Simulation summary

With r2SCAN meta-GGA, we obtain for RuTi<sub>16</sub>Mg<sub>15</sub>O<sub>48</sub> [#146] a shear modulus of 86 GPa and a Young's modulus of 223 GPa.

With r²SCAN+rVV10, we obtain for Cs2VSbSeS4 [Pnma] a shear modulus of 5 GPa and a Young's modulus of 13 GPa.

Calculations on Hf<sub>4</sub>Si<sub>3</sub>As<sub>5</sub> [#111] with r2SCAN meta-GGA yield a shear modulus of 83 GPa and a Young's modulus of 206 GPa.

Calculations on CoTm2Ce [Pnma, no. 62] with r2SCAN meta-GGA yield a shear modulus of 26 GPa and a Young's modulus of 67 GPa.

With r2SCAN meta-GGA, we obtain for Cu2Cd2Zn2GeS7 [Imm2] a shear modulus of 28 GPa and a Young's modulus of 74 GPa.

Calculations on Sc<sub>2</sub>Ca<sub>7</sub>O<sub>10</sub> [#2] with r2SCAN meta-GGA yield a shear modulus of 78 GPa and a Young's modulus of 192 GPa.

With r²SCAN+rVV10, we obtain for 2H-cobalt oxide hydroxide a shear modulus of 74 GPa and a Young's modulus of 200 GPa.

Calculations on Ag<sub>39</sub>Te<sub>4</sub> [#111] with r²SCAN+rVV10 yield a shear modulus of 20 GPa and a Young's modulus of 56 GPa.

With r2SCAN meta-GGA, we obtain for Pt<sub>4</sub>ThK [#216] a shear modulus of 58 GPa and a Young's modulus of 155 GPa.

Calculations on Ga<sub>3</sub>InAs<sub>3</sub>P [#31] with r²SCAN+rVV10 yield a shear modulus of 43 GPa and a Young's modulus of 108 GPa.

Calculations on Li2In [P6/mmm] with r2SCAN meta-GGA yield a shear modulus of 26 GPa and a Young's modulus of 62 GPa.

With r2SCAN meta-GGA, we obtain for Ti<sub>3</sub>O [#180] a shear modulus of 95 GPa and a Young's modulus of 239 GPa.